compound  system  functional  remark  final-state energy with products adsorbed, relative to reactants at infinite separation [eV]  reaction energy from the separated reactants to the separated products [eV]  energy of desorption of the volatile product [eV]
H-terminated Si(100)-(2×1), one H per surface dimer atom  reaction Ru(chd)(CO)3 → Ru(chd)(CO)2* + CO (Ru(chd)(CO)3 = tricarbonyl(1,3-cyclohexadiene)ruthenium), simulation cell cross-section 1.18 nm²  optB88-vdW//r²SCAN+rVV10  not checked against measurements  0.18  0.38  0.20